crystal & space group & system & method & result \\
\hline
PdAu2Cu4Sn5 & P3m1 & - & r2SCAN+rVV10 & average DOS within approximately ±0.4 eV of the Fermi level 0.393 states/eV per atom \\
Ca$_2$Pd$_3$NiAs$_4$ & P$\bar{4}$m2 & neutral nickel antisite on the arsenic site (Ni$_{As}$) (site 2 of 3), supercell size: 30 atoms & DFT-PBEsol & average DOS within approximately ±0.4 eV of the Fermi level 0.552 states/eV per atom \\
SrLaGe4 & I-4m2 & neutral Sr-on-La antisite, 30-atom cell & r2SCAN+SOC & average DOS within approximately ±0.4 eV of the Fermi level 0.299 states/eV per atom \\
Pt$_5$PbSi & P4/mmm & neutral platinum antisite on the silicon site (Pt$_{Si}$), supercell size: 28 atoms & r2SCAN+rVV10 & average DOS within approximately ±0.4 eV of the Fermi level 0.486 states/eV per atom \\
Mg$_2$RhAl$_3$ & R$\bar{3}$m & iridium replacing rhodium (Ir$_{Rh}$), dopant: Ir, 25% & DFT-HSE06 & average DOS within approximately ±0.4 eV of the Fermi level 0.296 states/eV per atom \\
YNi$_4$Cu$_8$ & C2/m & neutral interstitial hydrogen atom (H$_{i}$), supercell size: 26 atoms & DFT (LDA) & average DOS within approximately ±0.4 eV of the Fermi level 0.569 states/eV per atom \\
ZrRh$_2$Cu & Fm$\bar{3}$m & neutral zirconium antisite on the copper site (Zr$_{Cu}$), supercell size: 32 atoms & optB86b-vdW & average DOS within approximately ±0.4 eV of the Fermi level 0.470 states/eV per atom \\
Hf2TaWSi2 & Pmn21 & - & TM & average DOS within approximately ±0.4 eV of the Fermi level 0.264 states/eV per atom \\
Ti$_5$Si & Cmmm & - & DFT (LDA) & average DOS within approximately ±0.4 eV of the Fermi level 1.345 states/eV per atom \\
Y6AlSb2 & P-62m & - & DFT (LDA) & average DOS within approximately ±0.4 eV of the Fermi level 1.378 states/eV per atom \\
ordered Ba$_{0.5}$Sr$_{0.25}$Ca$_{0.25}$ & P4mm & neutral interstitial barium (Ba$_{i}$), supercell size: 32 atoms & DFT-r2SCAN & average DOS within approximately ±0.4 eV of the Fermi level 1.323 states/eV per atom \\
Hf2AgPdCu2 & I4/mmm & - & optPBE-vdW & average DOS within approximately ±0.4 eV of the Fermi level 0.420 states/eV per atom; ΔE$_{mix}$ vs. P4/mmm HfPdCu and P4/mmm HfAgCu -17.80 meV/atom \\
TaIrSi & Pnma & hafnium replacing tantalum (Hf$_{Ta}$), dopant: Hf, 25% & DFT-HSE06 & average DOS within approximately ±0.4 eV of the Fermi level 0.273 states/eV per atom \\
Pt3Te8 & R-3 & neutral H interstitial, 33-atom cell & r2SCAN+D3(BJ) & average DOS within approximately ±0.4 eV of the Fermi level 0.424 states/eV per atom \\
ordered SrRhGe$_{0.5}$Si$_{0.5}$ & P4mm & - & DFT-HSE06 & average DOS within approximately ±0.4 eV of the Fermi level 0.423 states/eV per atom \\
Y$_3$Rh$_9$Sn$_3$Si$_2$ & P$\bar{6}$2m & neutral missing silicon atom (v$_{Si}$), supercell size: 34 atoms & DFT-r2SCAN & average DOS within approximately ±0.4 eV of the Fermi level 0.383 states/eV per atom \\